Calculated properties

## As4TeSe5 (P1)
DFT (r2SCAN) results
ρ: 4.28 g/cm^3
energy above the convex hull of competing phases: 34 meV per atom
cohesion energy: 2.72 eV atom⁻¹

## lead carbonate (PbCO3) (Cc)
DFT (r2SCAN) results
ρ: 6.24 g/cm^3
energy above the convex hull of competing phases: 23 meV per atom
cohesion energy: 5.26 eV atom⁻¹
lab value: PbCO3 (Pnma): cohesive energy = 2358.3 kJ/mol, or 4.8884 eV per atom (298 K); PbCO3 (cerussite, Pnma): density = 6.6 g/cm³ (average for mineral)